Computed values

crystal, case, method, remark, relative IS energy (reference: neutral dangling bond alone + H₂ gas + hole at Ev of In₀.₅Ga₀.₅As) [eV]
"As dangling bond, one As, one Ga and one In backbond, near the Al₂O₃/In₀.₅Ga₀.₅As(001) interface with As-terminated In₀.₅Ga₀.₅As", "1.4 Å into the In0.5Ga0.5As from interface 2, the lower As-terminated (001) face of In0.5Ga0.5As against Al2O3, total charge +1, reaction: As-H + H on an anion → bare As + H2", HISS, one path at one site in one model; the bonds that change differ from those named; not checked against measurements, -0.34